Computed values

Crystal & Space group & Functional & Remark & Formation energy per atom [eV atom⁻¹] & experiment \\
\hline
Ga5Sb3Se3 & Pmm2, orthorhombic & r2SCAN-L & - & -0.4 & - \\
silicon monophosphide & R-3m, rhombohedral & RPA@r2SCAN & - & -0.2 & SiP (Cmc21): formation enthalpy -62 kJ/mol, or -0.321 eV/atom (298 K, relative to white phosphorus) \\
Hf5In & P-62m, hexagonal & DFT (r2SCAN) & - & -0.1 & - \\
TiIrRhAl & I-4m2, tetragonal & r2SCAN+SOC & - & -1.1 & - \\
CsNa2As & Fm-3m & DFT-PBEsol & - & -0.3 & - \\
YAg4Zn2 & I4/mmm, tetragonal & r2SCAN+rVV10 & - & -0.2 & - \\
NiAu2 & I4/mmm, tetragonal & RPA@r2SCAN & - & 0.1 & - \\
VMnFeSn & F-43m & optPBE-vdW & - & 0.0 & - \\
MgHf3N & Pm-3m, cubic & DFT (r2SCAN) & - & -0.7 & - \\
Pt2Zn2Ga & P-3m1, trigonal & DFT-PBEsol & - & -0.5 & - \\
HfNiCuSi2 & I-4m2, tetragonal & LAK & doubtful: it includes the strain energy of another functional's geometry & -0.5 & - \\
Ag2SiSTe2 & Cmc21, orthorhombic & DFT (r2SCAN) & - & -0.2 & - \\
sulfurous anhydride & Aea2, orthorhombic & SCAN & doubtful: it includes the strain energy of another functional's geometry & -1.1 & - \\
MgZn4Te5 & I-4 & DFT (r2SCAN) & - & -0.7 & - \\
LaSrMg4 & F-43m, cubic & DFT (LDA) & - & -0.1 & - \\
Hg2Zn2Se3S & C2, monoclinic & r2SCAN+D3(BJ)-ATM & - & -0.6 & - \\